r2SCAN-L predicts that ordered LaNiSn₀.₅Si₀.₅N (No. 99) has a volume of 17 Å³ per atom.
SevenNet-l3i5 (machine-learned potential) predicts that YPtAlGe (No. 63) (remark: doubtful: it relaxed to a cell whose proportions differ from the given one's by over 8%) has a lowest optical phonon at the zone centre (negative if imaginary) of 52.91 cm⁻¹.
SevenNet-l3i5 (machine-learned potential) gives WNiAl (No. 65) (remark: doubtful: it relaxed to a cell whose proportions differ from the given one's by over 8%) an energy of formation of -0.2 eV per atom.
HSE06 gives NaCdF₃ (No. 161) (lattice fixed to that of NaHgF₃) a calculated smallest direct gap of 5.429 eV.